DFT results

Ti5Si3 in P63/mcm, Mn5Si3-type structure, in shear on (01-10) along [2-1-10], other stresses relaxed by DFT (r2SCAN) → initial shear modulus 92 GPa
ZrN in Fm-3m, in shear on (110) along [001], other stresses relaxed by DFT (r2SCAN) → initial shear modulus 126 GPa
V<sub>2</sub>AlC (vanadium aluminium carbide) in #194, MAX phase, [1-100] shear in the (0001) plane with the other five stress components relaxed by DFT (r2SCAN) → initial shear modulus 160 GPa